Simulation summary

1. clean Cu(111) compared with amorphous SiO₂ with an OH density of 4.1 nm⁻², initial uptake of trimethylaluminium after the inhibitor butanethiol (100 Pa; a layer with a one-molecule gap in each cell wherever it stays), precursor supplied at 10 Pa: transition-state theory on r2SCAN+rVV10 (no better than guessing on published processes) (remark: this method missed its lab check on sticking probabilities; first steps on ideal surfaces, not a film's selectivity; one patch of a glass that a learned potential made; the limits are for a further step that takes 1 s or no time; the slab has a lower form; this approach missed its lab check on selectivity; uptake on Cu(111) may be too high) lower limit of log10 r_uptake(Cu(111)) − log10 r_uptake(SiO₂) at 150 °C -10.7, lower limit of log10 r_uptake(Cu(111)) − log10 r_uptake(SiO₂) at 250 °C -9.5, upper bound on log10 of the uptake-rate ratio, Cu(111) to SiO₂, at 150 °C -3.4, upper bound on log10 of the uptake-rate ratio, Cu(111) to SiO₂, at 250 °C -3.6